First-principles data

When H at the Σ3 (111)[1-10] symmetric tilt grain boundary in bcc Mo (1.45 solute atoms per nm²) is calculated with r2SCAN (remark: this method missed its lab check), the segregation energy from its most stable site in bulk Mo (negative if bound) (most stable site) is -0.94 eV.